Computed values

Co2Rh [Immm], (010) facet, film 5.4 angstroms in thickness / PBE / density of states N(E) averaged over approximately E_F ± 0.2 eV: 1.774 states/eV per atom / spin polarization near the Fermi level: -67.12 % / largest atomic spin magnetic moment: 1.942 μB